crystal  case  theory  remark  result
2H-MoS<sub>2</sub> (P63/mmc) with a substitutional Nb_Mo density of 5.8×10²⁰ cm⁻³ (3.12% of the Mo sublattice)  neutral dopants periodically arranged in the layered bulk, cell fixed to the undoped r2SCAN+rVV10 one, spin-orbit interaction omitted  TASK on r2SCAN+rVV10 geometries  not checked against measurements  Fermi velocity relative to that of the undoped band, corrected for supercell zone folding 0.98; Bloch spectral weight of the unfolded band at the Fermi level E<sub>F</sub> 85 %; Nb-derived fraction of the band at the Fermi level E<sub>F</sub> 4.7 %; band weight on replaced host atom (undoped, at FS) 2.1 %
rutile GeO<sub>2</sub> (P42/mnm) with Sb/(Sb+Ge) = 6.25% (2.2×10²¹ cm⁻³)  periodic dopants in the neutral charge state, lattice vectors of the r2SCAN-relaxed undoped host, spin-orbit effects omitted  TASK on r2SCAN geometries  not checked against measurements  Fermi velocity relative to that of the undoped band, corrected for supercell zone folding 0.98; Bloch spectral weight of the unfolded band at the Fermi level E<sub>F</sub> 82 %; Sb-derived fraction of the band at the Fermi level E<sub>F</sub> 18 %; band weight on replaced host atom (undoped, at FS) 3.5 %
Si (Fd-3m) with Mn on 1.56% of the Si sites (7.7×10²⁰ cm⁻³)  periodic array of neutral dopants, at the undoped r2SCAN lattice, site symmetry -43m, no spin-orbit coupling  LAK on r2SCAN geometries  not checked against measurements  conduction-band velocity normalised to the undoped value, after correction for supercell folding, at the energy to which one electron per dopant would fill the band 0.94; unfolded conduction band (CB) weight at the Fermi level for an electron density equal to the dopant density 84 %; relative Mn weight in conduction-band states at the one-electron-per-dopant filling level 14 %; percentage contribution of the replaced atom to the undoped conduction band, at the level it would fill to if each dopant gave one electron 1.6 %
heavily doped GaAs (F-43m) with 3.12% substitution of Ga by Tl ([Tl] = 6.9×10²⁰ cm⁻³)  periodic dopants in the neutral charge state, lattice vectors of the r2SCAN-relaxed undoped host, spin-orbit effects omitted  LAK on r2SCAN geometries  not checked against measurements  conduction-band velocity normalised to the undoped value, after correction for supercell folding, at the energy to which one electron per dopant would fill the band 0.99; unfolded conduction band (CB) weight at the Fermi level for an electron density equal to the dopant density 97 %; relative Tl weight in conduction-band states at the one-electron-per-dopant filling level 4.4 %; percentage contribution of the replaced atom to the undoped conduction band, at the level it would fill to if each dopant gave one electron 1.9 %
heavily doped AlP (F-43m) with 1.56% substitution of Al by C ([C] = 3.8×10²⁰ cm⁻³)  periodic dopants in the neutral charge state, lattice vectors of the r2SCAN-relaxed undoped host, spin-orbit effects omitted  r²SCAN  not checked against measurements  conduction-band velocity normalised to the undoped value, after correction for supercell folding, at the energy to which one electron per dopant would fill the band 0.92; unfolded conduction band (CB) weight at the Fermi level for an electron density equal to the dopant density 84 %; relative C weight in conduction-band states at the one-electron-per-dopant filling level 4.9 %; percentage contribution of the replaced atom to the undoped conduction band, at the level it would fill to if each dopant gave one electron 0.8 %
2H polytype of WSe<sub>2</sub> (P63/mmc) with tellurium replacing 6.25% of the selenium (2.0×10²¹ dopant atoms per cm³)  neutral dopants periodically arranged in the layered bulk, cell fixed to the undoped r2SCAN+rVV10 one, spin-orbit interaction omitted  HSE06 on r2SCAN+rVV10 geometries  not checked against measurements  conduction-band velocity normalised to the undoped value, after correction for supercell folding, at the energy to which one electron per dopant would fill the band 1.07; unfolded conduction band (CB) weight at the Fermi level for an electron density equal to the dopant density 96 %; relative Te weight in conduction-band states at the one-electron-per-dopant filling level 3.8 %; percentage contribution of the replaced atom to the undoped conduction band, at the level it would fill to if each dopant gave one electron 2.3 %
P6₃mc phase of GaN with 1.39% of its nitrogen atoms replaced by fluorine (6.1×10²⁰ cm⁻³)  neutral dopant superlattice, lattice fixed at the undoped r2SCAN value, C<sub>s</sub> site, without SOC  TASK on r2SCAN geometries  not checked against measurements; another form is close in energy, and other methods may prefer it  conduction-band velocity normalised to the undoped value, after correction for supercell folding, at the energy to which one electron per dopant would fill the band 0.91; unfolded conduction band (CB) weight at the Fermi level for an electron density equal to the dopant density 89 %; relative F weight in conduction-band states at the one-electron-per-dopant filling level 0.4 %; percentage contribution of the replaced atom to the undoped conduction band, at the level it would fill to if each dopant gave one electron 0.9 %
InGaZnO4 (R3m) with Y on 11.1% of the Ga sites (1.4×10²¹ cm⁻³)  crystal with Ga and Zn in separate layers, periodic array of neutral dopants, at the undoped r2SCAN lattice, no spin-orbit coupling  LAK on r2SCAN geometries  not checked against measurements  conduction-band velocity normalised to the undoped value, after correction for supercell folding, at the energy to which one electron per dopant would fill the band 1; unfolded conduction band (CB) weight at the Fermi level for an electron density equal to the dopant density 95 %; relative Y weight in conduction-band states at the one-electron-per-dopant filling level 1.3 %; percentage contribution of the replaced atom to the undoped conduction band, at the level it would fill to if each dopant gave one electron 1.9 %
MgZnO2 (Pmc21) with Ce on 6.25% of the Mg sites (1.3×10²¹ cm⁻³)  ordered alloy, periodic array of neutral dopants, at the undoped r2SCAN lattice, no spin-orbit coupling  HSE06 on r2SCAN geometries  not checked against measurements  Fermi velocity relative to that of the undoped band, corrected for supercell zone folding 1.01; Bloch spectral weight of the unfolded band at the Fermi level E<sub>F</sub> 94 %; Ce-derived fraction of the band at the Fermi level E<sub>F</sub> 3.7 %; band weight on replaced host atom (undoped, at FS) 0.6 %
MgZnO<sub>2</sub>, Pmc2₁ phase, with 6.25% of Zn replaced by Nb (1.3 × 10^21 cm^-3)  ordered alloy, neutral dopants in a periodic supercell, undoped r2SCAN lattice parameters, without SOC  LAK on r2SCAN geometries  not checked against measurements  Fermi velocity relative to that of the undoped band, corrected for supercell zone folding 0.97; Bloch spectral weight of the unfolded band at the Fermi level E<sub>F</sub> 94 %; Nb-derived fraction of the band at the Fermi level E<sub>F</sub> 3.0 %; band weight on replaced host atom (undoped, at FS) 2.0 %
InAs (F-43m) with Ga on 3.12% of the In sites (5.6×10²⁰ cm⁻³)  periodic array of neutral dopants, at the undoped r2SCAN+rVV10 lattice, no spin-orbit coupling  LAK on r2SCAN geometries  not checked against measurements  conduction-band velocity normalised to the undoped value, after correction for supercell folding, at the energy to which one electron per dopant would fill the band 1; unfolded conduction band (CB) weight at the Fermi level for an electron density equal to the dopant density 97 %; relative Ga weight in conduction-band states at the one-electron-per-dopant filling level 2.3 %; percentage contribution of the replaced atom to the undoped conduction band, at the level it would fill to if each dopant gave one electron 2.0 %
Zr-doped Zn<sub>2</sub>SnO<sub>4</sub> (P<sub>4122</sub>), 12.5% Zr_Zn, 3.1×10²¹ cm⁻³  neutral dopant in a periodic supercell, site coordinated by 4 O, undoped r2SCAN lattice parameters, site symmetry 1, without SOC  HSE06 on r2SCAN geometries  not checked against measurements; the host is distorted throughout the cell; another form is close in energy, and other methods may prefer it  conduction-band velocity normalised to the undoped value, after correction for supercell folding, at the energy to which one electron per dopant would fill the band 0.97; unfolded conduction band (CB) weight at the Fermi level for an electron density equal to the dopant density 54 %; relative Zr weight in conduction-band states at the one-electron-per-dopant filling level 13 %; percentage contribution of the replaced atom to the undoped conduction band, at the level it would fill to if each dopant gave one electron 3.3 %
C2/m β-Ga<sub>2</sub>O<sub>3</sub> with 4.17% As-for-Ga substitution (1.6×10²¹ dopants per cm³)  periodically repeated neutral dopants, site with 6 O neighbors and point symmetry m, r2SCAN lattice constants of the pristine host, no SOC  HSE06 on r2SCAN geometries  not checked against measurements; another form is close in energy, and other methods may prefer it  conduction-band velocity normalised to the undoped value, after correction for supercell folding, at the energy to which one electron per dopant would fill the band 0.95; unfolded conduction band (CB) weight at the Fermi level for an electron density equal to the dopant density 89 %; relative As weight in conduction-band states at the one-electron-per-dopant filling level 1.9 %; percentage contribution of the replaced atom to the undoped conduction band, at the level it would fill to if each dopant gave one electron 2.1 %
2H polytype of WSe<sub>2</sub> (P63/mmc) with bromine replacing 6.25% of the selenium (2.0×10²¹ dopant atoms per cm³)  neutral dopants periodically arranged in the layered bulk, cell fixed to the undoped r2SCAN+rVV10 one, spin-orbit interaction omitted  LAK on r2SCAN+rVV10 geometries  not checked against measurements; the band is ill-defined at some k-points; the mass is rough, as the band is strongly mixed  Fermi velocity relative to that of the undoped band, corrected for supercell zone folding 0.91
AlN (P63mc) with Ge on 6.25% of the Al sites (3.0×10²¹ cm⁻³)  periodic array of neutral dopants, at the undoped r2SCAN lattice, no spin-orbit coupling  TASK on r2SCAN geometries  not checked against measurements; its carriers are neither clearly free nor bound  conduction-band velocity normalised to the undoped value, after correction for supercell folding, at the energy to which one electron per dopant would fill the band 1.01; unfolded conduction band (CB) weight at the Fermi level for an electron density equal to the dopant density 77 %; relative Ge weight in conduction-band states at the one-electron-per-dopant filling level 32 %; percentage contribution of the replaced atom to the undoped conduction band, at the level it would fill to if each dopant gave one electron 5.7 %
Ce-doped MgZnO<sub>2</sub> (Pmc2₁) with 3.12% of the Mg sites replaced by Ce (6.6×10²⁰ cm⁻³)  ordered alloy, neutral dopants in a periodic supercell, undoped r2SCAN lattice parameters, without SOC  LAK on r2SCAN geometries  not checked against measurements  Fermi velocity relative to that of the undoped band, corrected for supercell zone folding 0.96; Bloch spectral weight of the unfolded band at the Fermi level E<sub>F</sub> 92 %; Ce-derived fraction of the band at the Fermi level E<sub>F</sub> 6.5 %; band weight on replaced host atom (undoped, at FS) 0.3 %
cubic BN (F-43m) with O on 6.25% of the N sites (5.3×10²¹ cm⁻³)  periodic array of neutral dopants, at the undoped r2SCAN lattice, no spin-orbit coupling  HSE06 on r2SCAN geometries  not checked against measurements; the mass is rough, as the band is strongly mixed  Fermi velocity relative to that of the undoped band, corrected for supercell zone folding 1.05
heavily doped GaAs (F-43m) with 3.12% substitution of Ga by B ([B] = 6.9×10²⁰ cm⁻³)  periodic dopants in the neutral charge state, lattice vectors of the r2SCAN-relaxed undoped host, spin-orbit effects omitted  HSE06 on r2SCAN geometries  not checked against measurements  conduction-band velocity normalised to the undoped value, after correction for supercell folding, at the energy to which one electron per dopant would fill the band 0.98; unfolded conduction band (CB) weight at the Fermi level for an electron density equal to the dopant density 86 %; relative B weight in conduction-band states at the one-electron-per-dopant filling level 3.8 %; percentage contribution of the replaced atom to the undoped conduction band, at the level it would fill to if each dopant gave one electron 1.9 %
P6₃mc phase of InN with 1.39% of its nitrogen atoms replaced by oxygen (4.5×10²⁰ cm⁻³)  periodic dopants in the neutral charge state, lattice vectors of the r2SCAN-relaxed undoped host, spin-orbit effects omitted  LAK on r2SCAN geometries  not checked against measurements  Fermi velocity relative to that of the undoped band, corrected for supercell zone folding 0.99; Bloch spectral weight of the unfolded band at the Fermi level E<sub>F</sub> 98 %; O-derived fraction of the band at the Fermi level E<sub>F</sub> 0.8 %; band weight on replaced host atom (undoped, at FS) 0.8 %
P-4m2 phase of InAlP<sub>2</sub> in which zinc substitutes for 12.5% of the indium atoms (1.4×10²¹ dopants per cm³)  ordered alloy, neutral dopants in a periodic supercell, undoped r2SCAN lattice parameters, without SOC  TASK on r2SCAN geometries  not checked against measurements  Fermi velocity relative to that of the undoped band, corrected for supercell zone folding 0.99; Bloch spectral weight of the unfolded band at the Fermi level E<sub>F</sub> 88 %; Zn-derived fraction of the band at the Fermi level E<sub>F</sub> 5.4 %; band weight on replaced host atom (undoped, at FS) 2.1 %
BAs (F-43m) with 3.12% of the As atoms replaced by Si (1.1×10²¹ cm⁻³)  periodic dopants in the neutral charge state, lattice vectors of the r2SCAN-relaxed undoped host, spin-orbit effects omitted  HSE06 on r2SCAN geometries  not checked against measurements  Fermi velocity relative to that of the undoped band, corrected for supercell zone folding 0.99; Bloch spectral weight of the unfolded band at the Fermi level E<sub>F</sub> 96 %; Si-derived fraction of the band at the Fermi level E<sub>F</sub> 3.0 %; band weight on replaced host atom (undoped, at FS) 1.7 %
Zr-doped Zn<sub>2</sub>SnO<sub>4</sub> (P<sub>4122</sub>), 6.25% Zr_Zn, 1.5×10²¹ cm⁻³  neutral dopant in a periodic supercell, site coordinated by 6 O, undoped r2SCAN lattice parameters, site symmetry 2, without SOC  r²SCAN  not checked against measurements; another form is close in energy, and other methods may prefer it  Fermi velocity relative to that of the undoped band, corrected for supercell zone folding 0.90; Bloch spectral weight of the unfolded band at the Fermi level E<sub>F</sub> 91 %; Zr-derived fraction of the band at the Fermi level E<sub>F</sub> 4.2 %; band weight on replaced host atom (undoped, at FS) 0.8 %
C2/m β-Ga<sub>2</sub>O<sub>3</sub> with 4.17% Bi-for-Ga substitution (1.6×10²¹ dopants per cm³)  periodically repeated neutral dopants, site with 6 O neighbors and point symmetry m, r2SCAN lattice constants of the pristine host, no SOC  TASK on r2SCAN geometries  not checked against measurements  conduction-band velocity normalised to the undoped value, after correction for supercell folding, at the energy to which one electron per dopant would fill the band 0.96; unfolded conduction band (CB) weight at the Fermi level for an electron density equal to the dopant density 87 %; relative Bi weight in conduction-band states at the one-electron-per-dopant filling level 2.0 %; percentage contribution of the replaced atom to the undoped conduction band, at the level it would fill to if each dopant gave one electron 2.1 %
heavily doped AlAs (F-43m) with 1.56% substitution of As by Te ([Te] = 3.4×10²⁰ cm⁻³)  periodic dopants in the neutral charge state, lattice vectors of the r2SCAN-relaxed undoped host, spin-orbit effects omitted  HSE06 on r2SCAN geometries  not checked against measurements  Fermi velocity relative to that of the undoped band, corrected for supercell zone folding 1.01; Bloch spectral weight of the unfolded band at the Fermi level E<sub>F</sub> 97 %; Te-derived fraction of the band at the Fermi level E<sub>F</sub> 1.8 %; band weight on replaced host atom (undoped, at FS) 0.6 %